Compound, System, Method, Remark, Result
isolated Al⁰–Si⁰ atom pair, "most stable electronic state found, E = 0 for the dissociated atoms", scalar-relativistic LDA, not checked against measurements, interaction energy (0.125 Å apart) 9364.6 eV; interaction energy (0.15 Å apart) 6899.1 eV; interaction energy (0.2 Å apart) 4057.0 eV; interaction energy (0.25 Å apart) 2550.3 eV; interaction energy (0.3 Å apart) 1696.5 eV; interaction energy (0.35 Å apart) 1189.9 eV
isolated Ne⁰–Ca⁰ atom pair, "most stable electronic state found, E = 0 for the dissociated atoms", scalar-relativistic LDA, not checked against measurements, interaction energy (2.6 Å apart) 0.094 eV; interaction energy (2.8 Å apart) 0.048 eV; interaction energy (3 Å apart) 0.017 eV; interaction energy (3.25 Å apart) -0.008 eV; interaction energy (3.5 Å apart) -0.021 eV
isolated F⁰–Sb⁰ atom pair, "most stable electronic state found, E = 0 for the dissociated atoms", scalar-relativistic PBE0, not checked against measurements, interaction energy (0.2 Å apart) 8426.9 eV; interaction energy (0.25 Å apart) 5186.9 eV; interaction energy (0.3 Å apart) 3412.1 eV; interaction energy (0.35 Å apart) 2376.4 eV; interaction energy (0.4 Å apart) 1711.8 eV; interaction energy (0.45 Å apart) 1245.5 eV
isolated Si⁰–Hg⁰ atom pair, "most stable electronic state found, E = 0 for the dissociated atoms", scalar-relativistic Hartree-Fock, not checked against measurements, interaction energy (1.2 Å apart) 56.19 eV; interaction energy (1.3 Å apart) 37.05 eV; interaction energy (1.4 Å apart) 24.70 eV; interaction energy (1.5 Å apart) 16.55 eV; interaction energy (1.6 Å apart) 11.09 eV; interaction energy (1.8 Å apart) 4.888 eV
isolated Kr⁰–Xe⁰ atom pair, "most stable electronic state found, E = 0 for the dissociated atoms", scalar-relativistic PBE0, the same calculation in r2SCAN missed its lab check on noble gases' repulsion below 80 eV, interaction energy (1.3 Å apart) 91.36 eV; interaction energy (1.4 Å apart) 66.11 eV; interaction energy (1.5 Å apart) 48.46 eV; interaction energy (1.6 Å apart) 36.24 eV; interaction energy (1.8 Å apart) 20.86 eV; interaction energy (2 Å apart) 11.96 eV
isolated Sc⁰–Mn⁰ atom pair, "most stable electronic state found, E = 0 for the dissociated atoms", scalar-relativistic CCSD(T), "not checked against measurements; less sure, as one determinant describes the pair poorly", interaction energy (1.4 Å apart) 7.269 eV; interaction energy (1.5 Å apart) 4.462 eV; interaction energy (1.6 Å apart) 2.931 eV; interaction energy (1.8 Å apart) 1.450 eV
isolated B⁰–Os⁰ atom pair, "most stable electronic state found, E = 0 for the dissociated atoms", scalar-relativistic CCSD(T), not checked against measurements, interaction energy (0.5 Å apart) 589.3 eV; interaction energy (0.6 Å apart) 329.0 eV
an isolated pair of neutral Zn and Sr atoms, "lowest electronic state found, relative to the separate atoms", scalar-relativistic LDA, not checked against measurements, interaction energy (1.2 Å apart) 54.70 eV; interaction energy (1.3 Å apart) 36.89 eV; interaction energy (1.4 Å apart) 25.29 eV; interaction energy (1.5 Å apart) 17.70 eV; interaction energy (1.6 Å apart) 12.69 eV; interaction energy (1.8 Å apart) 7.015 eV
isolated C⁰–V⁰ atom pair, "most stable electronic state found, E = 0 for the dissociated atoms", scalar-relativistic Hartree-Fock, not checked against measurements, interaction energy (0.35 Å apart) 863.0 eV; interaction energy (0.4 Å apart) 623.0 eV; interaction energy (0.45 Å apart) 462.4 eV; interaction energy (0.5 Å apart) 347.0 eV; interaction energy (0.6 Å apart) 192.8 eV; interaction energy (0.7 Å apart) 106.6 eV
isolated Br⁰–W⁰ atom pair, "most stable electronic state found, E = 0 for the dissociated atoms", scalar-relativistic LDA, not checked against measurements, interaction energy (0.8 Å apart) 524.7 eV; interaction energy (0.9 Å apart) 323.1 eV; interaction energy (1 Å apart) 202.9 eV
Cr + Cr system (two neutral atoms in free space), "most stable electronic state found, E = 0 for the dissociated atoms", scalar-relativistic PBE0, not checked against measurements, interaction energy (0.2 Å apart) 10709.7 eV; interaction energy (0.25 Å apart) 6563.3 eV; interaction energy (0.3 Å apart) 4196.5 eV; interaction energy (0.35 Å apart) 2812.9 eV; interaction energy (0.4 Å apart) 1974.8 eV; interaction energy (0.45 Å apart) 1439.8 eV
isolated Mg⁰–Te⁰ atom pair, "most stable electronic state found, E = 0 for the dissociated atoms", scalar-relativistic Hartree-Fock, not checked against measurements, interaction energy (0.2 Å apart) 11020.7 eV; interaction energy (0.25 Å apart) 6800.4 eV; interaction energy (0.3 Å apart) 4527.4 eV; interaction energy (0.35 Å apart) 3161.7 eV; interaction energy (0.45 Å apart) 1619.4 eV; interaction energy (0.5 Å apart) 1198.8 eV
an isolated pair of neutral B and Ta atoms, "lowest electronic state found, relative to the separate atoms", scalar-relativistic LDA, not checked against measurements, interaction energy (0.15 Å apart) 10703.5 eV; interaction energy (0.2 Å apart) 5890.4 eV; interaction energy (0.25 Å apart) 3572.1 eV; interaction energy (0.3 Å apart) 2324.5 eV; interaction energy (0.35 Å apart) 1575.2 eV; interaction energy (0.4 Å apart) 1093.8 eV
isolated Na⁰–Co⁰ atom pair, "most stable electronic state found, E = 0 for the dissociated atoms", scalar-relativistic r2SCAN, not checked against measurements, interaction energy (0.45 Å apart) 799.9 eV; interaction energy (0.5 Å apart) 580.4 eV; interaction energy (0.6 Å apart) 328.4 eV; interaction energy (0.7 Å apart) 200.1 eV
isolated Fe⁰–Xe⁰ atom pair, "most stable electronic state found, E = 0 for the dissociated atoms", scalar-relativistic ωB97M-V, not checked against measurements, interaction energy (2.2 Å apart) 1.880 eV; interaction energy (2.4 Å apart) 1.111 eV; interaction energy (2.6 Å apart) 0.744 eV; interaction energy (2.8 Å apart) 0.491 eV; interaction energy (3 Å apart) 0.308 eV; interaction energy (3.25 Å apart) 0.151 eV
isolated Ne⁰–Mg⁰ atom pair, "most stable electronic state found, E = 0 for the dissociated atoms", scalar-relativistic MP2, not checked against measurements, interaction energy (0.35 Å apart) 842.0 eV; interaction energy (0.4 Å apart) 595.0 eV; interaction energy (0.45 Å apart) 433.3 eV; interaction energy (0.5 Å apart) 325.2 eV; interaction energy (0.6 Å apart) 200.9 eV; interaction energy (0.7 Å apart) 139.4 eV